Calculated properties

According to GFN1-xTB (tight binding), WSSe in #6 (remark: doubtful: it relaxed to a cell whose proportions differ from the given one's by over 8%) has a me* of 0.74 m₀.
At the DFT-LDA level, RbScS2 in #194 shows a directional harmonic mean hole mass ⟨1/mh*⟩⁻¹ of 0.542 m₀.
At the r2SCAN meta-GGA level, TiMn2Se6 in #164 shows a net magnetization of 0.67 μB per atom.
At the rev-vdW-DF2 level, AsFBr2 in #8 shows a density ρ of 3.838 g/cm3, a mean distance to the closest neighbouring atom of 2.127 Å, an a-axis lattice constant of 5.965 Å, a unit-cell parameter b of 12.20 Å, a lattice parameter c of 4.052 Å and a cell angle beta (conventional cell) of 131.9 °.
At the HSE06 hybrid DFT level, gamma-WO3 (+1.5% (010) biaxial strain) shows a theoretical E_gap of 2.49 eV. Experiment gives unstrained WO3 (monoclinic, P21/c) a band gap of 2.8 eV.
At the SevenNet-0 (machine-learned potential) level, TaMoRuRh5 in #25 shows a Voigt–Reuss–Hill shear modulus of 58.15 GPa, an E_VRH of 161.7 GPa, a Hill-averaged Poisson ratio of 0.390, a longitudinal sound velocity vl (polycrystalline) of 5.069 km s⁻¹, a shear sound speed (polycrystalline) of 2.152 km s⁻¹ and a Debye characteristic temperature from elastic data of 295.3 K.
At the PBEsol+DMFT level, MnRh2In in #123 (+2% (001) biaxial strain) shows a maximum long-time d-shell magnetic moment in the paramagnetic phase of 4.032 μ_B and a highest instantaneous on-site magnetic moment of the d electrons of 4.128 μ_B.
According to r2SCAN meta-GGA, Pt3O8 in #148 (-1% (0001) biaxial strain) has an average volume per atom of 10.5 Å^3/atom.